Computed values

We ran r²SCAN shifted to the HSE06 gap on tetragonal BaSrAg<sub>2</sub>Te<sub>2</sub>F<sub>2</sub> (P4mm) and found that its calculated absorption threshold measured from the band-gap energy is 0.05 eV, its optical absorption edge at 10 μm⁻¹ (direct transitions only) is 3.27 eV, its 589 nm absorption coefficient due to k-conserving transitions is 0.00 per μm and its ideal solar cell efficiency for a 0.5 μm thick absorber with direct absorption only is 14.9 %.

When monoclinic Ba<sub>6</sub>N<sub>3</sub>Br<sub>2</sub>Cl (C2/m) is calculated with r²SCAN+rVV10, the unsigned quadrupole coupling constant (QCC) of Cl is 3.92 MHz and the frequency of the uppermost Cl NQR line is 1.96 MHz.

When orthorhombic MgBeTe<sub>2</sub> (Pmn2<sub>1</sub>) is calculated with r²SCAN+rVV10, the band gap pressure coefficient is -59.0 meV/GPa, the calculated dE_g/d ln V is 2.79 eV, the calculated direct-gap volume deformation potential a<sub>V</sub> is 2.79 eV and the bulk modulus is 47.2 GPa.

When orthorhombic Y<sub>4</sub>GaSnO (Cmcm) is calculated with DFT-r2SCAN, the bare plasma frequency ω<sub>pl</sub> is 1.96 eV, the rms band velocity at the Fermi level is 2.29 ×10⁵ m/s, the resistivity–mean free path product (ρλ) is 32.5 ×10⁻¹⁶ Ω m², the smallest intraband plasma frequency is 1.71 eV, the maximum plasma frequency is 2.16 eV and the resistivity × MFP along the best axis is 27.1 ×10⁻¹⁶ Ω m².

When monoclinic KHS<sub>3</sub> (P2<sub>1</sub>) is calculated with DFT-r2SCAN, the energy separation ΔE to the next valence band is 0.11 eV.

When monoclinic MnSnBr<sub>4</sub> (C2/m) is calculated with r²SCAN+U+rVV10, the electron band mass is 0.63 m_e.

We ran r²SCAN+rVV10 on tetragonal Sn<sub>3</sub>AsSe<sub>2</sub> (I4/mmm) and found that its bare plasma frequency ω<sub>pl</sub> is 4.14 eV, its rms band velocity at the Fermi level is 7.67 ×10⁵ m/s, its resistivity–mean free path product (ρλ) is 23.3 ×10⁻¹⁶ Ω m², its smallest intraband plasma frequency is 2.29 eV, its maximum plasma frequency is 4.80 eV and its resistivity × MFP along the best axis is 17.8 ×10⁻¹⁶ Ω m².

We ran DFT-HSE06 on Na3Sc2USe6 (#12) and found that its calculated minimum direct band gap is 0.97 eV.

We ran DFT-r2SCAN on tetragonal AuHfF<sub>6</sub> (I4/mmm) and found that its N<sub>V</sub> (300 K) is 2.3e+20 per cm³, its energy separation to the next valence band of the same spin is 1.21 eV and its absolute energy difference between the majority- and minority-spin VBMs is 0.45 eV.

We ran DFT-r2SCAN on Ca11Au4Sn9 (Cmmm) and found that its Fermi-level DOS projected onto Ca 3d orbitals (per eV per Ca atom) is 0.27, its Fermi-level DOS projected onto Au 5d orbitals (per eV per Au atom) is 0.044, its Fermi-level DOS projected onto Sn 5s orbitals (per eV per Sn atom) is 0.041 and its Fermi-level DOS projected onto Sn 5p orbitals (per eV per Sn atom) is 0.42.

We ran DFT-r2SCAN on tetragonal CsRb<sub>2</sub>NpF<sub>8</sub> (I-4m2) and found that its magnetization is 0.096 T.

We ran DFT-HSE06 on orthorhombic La<sub>4</sub>NiCl<sub>5</sub> (Immm) and found that its calculated energy gap is 0.00 eV.

We ran r²SCAN+rVV10 on monoclinic BSeF (C2/m) and found that its energy separation ΔE to the next valence band is 0.34 eV.

We ran DFT-HSE06 on trigonal KSrCeCl<sub>6</sub> (P-31c) and found that its largest absolute integrated magnetization in any Ce atomic sphere is 0.98 Bohr magnetons.

When monoclinic Hf<sub>4</sub>AuSb (C2/m) is calculated with DFT-r2SCAN, the average interband contribution to Im(ε) in the 800–2500 nm range is 27.

When rhombohedral Cu<sub>3</sub>RuO<sub>6</sub> (R-3) is calculated with r²SCAN+U, the bare plasma frequency ω<sub>pl</sub> is 0.58 eV, the rms band velocity at the Fermi level is 0.79 ×10⁵ m/s, the resistivity–mean free path product (ρλ) is 123 ×10⁻¹⁶ Ω m², the smallest intraband plasma frequency is 0.48 eV, the maximum plasma frequency is 0.62 eV and the resistivity × MFP along the best axis is 106 ×10⁻¹⁶ Ω m².

We ran DFT-r2SCAN on monoclinic Sc<sub>6</sub>GaS<sub>5</sub> (C2/m) (remark: metallic, and in good metals electrons carry most of the heat) and found that its Pugh's ratio B/G is 1.51, its longitudinal wave velocity is 6.90 km s⁻¹, its shear sound velocity is 4.09 km s⁻¹, its average sound velocity is 4.53 km s⁻¹, its T<sub>D</sub> is 512 K and its minimum lattice contribution to the thermal conductivity is 1.2 W/m-K.

When LiAg5Br6 (P3m1) is calculated with r²SCAN+rVV10, the energy above the convex hull is 79 meV/atom, the E<sub>coh</sub> is 2.77 eV/atom and the mass per unit volume is 5.24 g cm⁻³.

When FrGa(SeO4)2 (C2/m) is calculated with DFT-r2SCAN, the effective mass of electrons along the crystallographic b axis is 0.39 m_e, the electron mass 14° off the a-axis is 0.59 m_e and the electron effective mass at 14° from c* is 0.78 m_e.

When Mg2CdTe3 (Cc) is calculated with r²SCAN+rVV10 shifted to the HSE06 gap, the calculated absorption threshold measured from the band-gap energy is 0.03 eV, the optical absorption edge at 10 μm⁻¹ (direct transitions only) is 3.54 eV, the 589 nm absorption coefficient due to k-conserving transitions is 0.00 per μm and the ideal solar cell efficiency for a 0.5 μm thick absorber with direct absorption only is 7.9 %.

We ran DFT-r2SCAN on tetragonal Sc<sub>4</sub>HfAg<sub>3</sub> (P4/mmm) and found that its N(E<sub>F</sub>) is 0.89 per eV per atom.

When cubic Ru<sub>2</sub>VGa (Fm-3m) is calculated with DFT-r2SCAN, the G-modulus is 131 GPa, the Young modulus is 337 GPa, the Poisson's ratio is 0.28, the mass per unit volume is 10.1 g cm⁻³, the bulk modulus is 261 GPa and the elastic anisotropy index Aᵁ is 0.00.

We ran DFT-HSE06 on Cs2GdErTe4 (P-3m1) (remark: 4f levels left out) and found that its calculated energy gap is 1.95 eV.

We ran DFT-r2SCAN on monoclinic SrNi<sub>3</sub>As<sub>2</sub> (C2/m) and found that its mean Sr Bader volume is 18.5 Å^3, its mean Ni Bader volume is 12.7 Å^3 and its mean As Bader volume is 21.5 Å^3.

We ran DFT-r2SCAN on SrPt5Ge2 (Immm) and found that its bandgap calculated with spin–orbit coupling (SOC) is 0.00 eV.

When tetragonal Sc<sub>4</sub>Pt<sub>5</sub>Al (P4/mmm) is calculated with DFT-r2SCAN, the formation energy per atom is -1.24 eV/atom.

We ran r²SCAN+rVV10 on orthorhombic RbLiNp<sub>2</sub>Te<sub>4</sub> (Cmcm) and found that its volume is 34.6 Å3/atom.

When orthorhombic K<sub>2</sub>SbCl<sub>3</sub>F<sub>2</sub> (P2<sub>1</sub>2<sub>1</sub>2<sub>1</sub>) is calculated with DFT-r2SCAN, the incompressibility is 17 GPa.

We ran DFT-HSE06 on NASICON-type NaTi<sub>2</sub>(AsO<sub>4</sub>)<sub>3</sub> and found that its calculated energy gap is 4.33 eV.

We ran r²SCAN+U on cubic Sr<sub>2</sub>NiIrO<sub>6</sub> and found that its largest spin magnetic moment in an atom-centered sphere is 1.73 Bohr magnetons.

We ran DFT-HSE06 on tetragonal AmZnSbO (P4/nmm) and found that its calculated energy gap is 0.00 eV.

When orthorhombic NbRuSi (Ima2) is calculated with DFT-r2SCAN, the average interband contribution to Im(ε) in the 800–2500 nm range is 37.